At the SevenNet-l3i5+D3(BJ) (machine-learned potential) level, BiSb3S2Te4 (space group Cm) shows a formation energy from the elements of -0.26 eV atom⁻¹.